Within r²SCAN, orthorhombic RbNbO3 [Imma] is found to have a formation enthalpy of -2.6 eV per atom. trigonal KCo2F6 [P312] was studied in r²SCAN+U (remark: the magnetic order is undecided), where its highest magnetic moment on any atom equals 3.14 μB, its saturation magnetisation μ_0M_s equals 0.59 T and its magnetic energy difference ΔE = E_other − E_FM (lowest-energy other order) equals 0.0 meV per magnetic atom. Within r²SCAN, tetragonal FeGeAs2 [I-42d] is found to have a highest magnetic moment on any atom of 3.04 μB, a saturation magnetisation μ_0M_s of 0.00 T, a magnitude of the spin polarisation P at the Fermi energy of 0.0 % and a magnetic energy difference ΔE = E_other − E_FM (lowest-energy other order) of -208 meV per magnetic atom. Within optB86b-vdW, triclinic Cu2Br3Cl [P1] is found to have a highest magnetic moment on any atom of 0.34 μB, a saturation magnetisation μ_0M_s of 0.00 T and a magnetic energy difference ΔE = E_other − E_FM (lowest-energy other order) of -27 meV per magnetic atom. Within r²SCAN+rVV10, monoclinic SrSnI4 [C2/m] is found to have an average volume per atom of 43 A^3/atom. tetragonal Rb2VCl4 [I4/mmm] was studied in r²SCAN+U, where its formation enthalpy equals -2.0 eV per atom. Within PBE, hexagonal LuNi5 [P6/mmm] is found to have a highest magnetic moment on any atom of 0.41 μB, a saturation magnetisation μ_0M_s of 0.23 T, a magnitude of the spin polarisation P at the Fermi energy of 40 % and a magnetic energy difference ΔE = E_other − E_FM (lowest-energy other order) of 7 meV per magnetic atom. KNbO3 [Ima2] was studied in r²SCAN, where its D_calc equals 4.00 g cm⁻³, its decomposition energy ΔE_d (compound minus competing phases) equals 59 meV per atom and its E_coh per atom equals 5.88 eV per atom. When KNbO3 (orthorhombic, Amm2) is measured, the density is 4.621 g/cm³ (single crystal). Cs2BeCrCl6 [P21/m] was studied in r²SCAN+rVV10, where its formation enthalpy equals -1.9 eV per atom. Within r²SCAN, tetragonal VSeCl [I-4m2] is found to have a formation enthalpy of -1.3 eV per atom. Within r²SCAN, tetragonal EuRu2Si2 [I4/mmm] is found to have a net magnetic moment μ of 1.4 μB per atom. Within r²SCAN, monoclinic LiBe2(BO3)F2 [Cc] is found to have a formation enthalpy of -3.0 eV per atom.